With DFT-r2SCAN, we obtain for Pb6STe5 in C2/m, no. 12 (under biaxial strain of +2% in the (010) plane, other dimensions fixed) a hole mass (harmonic mean over directions) of 0.173 m_e, an energy relative to the unstrained cell of 8.069 meV/atom and a mean in-plane stress, positive in tension of 1.869 GPa.

Calculations on Ge2SiC2 in C2/m, no. 12 with DFT-r2SCAN yield a volume of 14 Å³/atom.

With DFT-PBEsol, we obtain for Ag2SnS2Te in Cmc21, no. 36 a formation energy of -0.2 eV/atom.

With DFT-r2SCAN, we obtain for O in C2/m, no. 12 (under 6 GPa) (remark: doubtful) a hole mass (harmonic mean over directions) of 1.973 m_e.

Calculations on TaTi2C in Cmmm, no. 65 with RPA@r2SCAN (remark: doubtful: it includes the strain energy of another functional's geometry) yield a formation energy of -0.4 eV/atom.

Calculations on RbPbBi in P63mc, no. 186 (ε_biax = +1% in the (11-20) plane) with DFT-HSE06 yield a strain normal to the (11-20) plane of -0.700 %.

With DFT-r2SCAN, we obtain for MgNi2Te3 in P6322, no. 182 (under biaxial strain of +1.6% in the (0001) plane, other dimensions fixed) a calculated band gap of 0.0 eV.

Calculations on ordered Ge0.5Si0.5O2 in C2221, no. 20 (ε_biax = +0.5% in the (010) plane) with DFT-PBEsol yield a volume of 15 Å³/atom.

Calculations on NbWMo4 in Cmmm, no. 65 with DFT-r2SCAN yield a density of states within about 0.2 eV of the Fermi level of 0.473 states/eV per atom, a shear modulus (Hill average) of 119.5 GPa, a Young's modulus (Hill average) of 311.7 GPa, a Poisson's ratio (Hill average) of 0.304, a longitudinal speed of sound in a polycrystal of 6.096 km/s and a transverse speed of sound in a polycrystal of 3.236 km/s.

With r2SCAN+rVV10, we obtain for TaMo3Se8 in P-6m2 (+1.6% biaxial strain in the (0001) plane) a density of states within about 0.4 eV of the Fermi level of 0.196 states/eV per atom.

With DFT-HSE06, we obtain for In2ScBN4 in R3m, no. 160 a density of 5.506 g/cm³, a mean distance to the nearest neighbour of 1.908 Å, a lattice constant a of 3.320 Å, a lattice constant c of 32.37 Å and a mean distance from the Sc site to its 4 nearest neighbours of 2.063 Å.

With BEEF-vdW, we obtain for PbPr2Sc2O7 in I4/mmm, no. 139 a magnetic moment of 0.3 μB/atom.

With GFN1-xTB (tight binding), we obtain for WRu8 in I4/mmm a bulk modulus of 219 GPa.

With DFT-r2SCAN, we obtain for In8AsPS4 in Amm2 a volume of 26 Å³/atom.

With SCAN0, we obtain for ordered Cs2KSb0.5P0.5 in P-6m2, no. 187 (+2% strain applied along the [0001] axis) a calculated band gap of 1.4 eV.

With SOGGA, we obtain for Ti3ZrC3 in Cmcm, no. 63 a volume of 12 Å³/atom.